Calculated properties

Y/Mo co-doped tetragonal HfO2 (P42/nmc) with 6.25% Y and 3.12% Mo on the cation sites, fully relaxed, single Hf29Y2MoO64 SQS
functional: r2SCAN+rVV10
mean net Bader charge of Y: 2.26 e
mean net Bader charge of Hf: 2.74 e
mean net Bader charge of Mo: 2.82 e
mean net Bader charge of O: -1.36 e

an O vacancy near the interface of amorphous SiO2 on β-Ga2O3(-201), 5.1 Å into the amorphous SiO2 from interface 1, total charge 0, reaction: Si-Si + H2O → Si-OH + H-Si
functional: r²SCAN
remark: one path at one site in one model; an end point may not be fully relaxed; the path dips below its end; only H's modes are counted, with one too many at the saddle; not checked against measurements
ZPE(TS) − ZPE(initial state), H isotope: -0.109 eV
ΔZPE of the forward barrier for D: -0.077 eV
zero-point contribution to the barrier of the back reaction with hydrogen: -0.046 eV
ZPVE correction to the reverse reaction barrier with D: -0.032 eV
zero-point energy of the products minus that of the reactants, with hydrogen: -0.063 eV
reaction ZPE change, products minus reactants, with D: -0.045 eV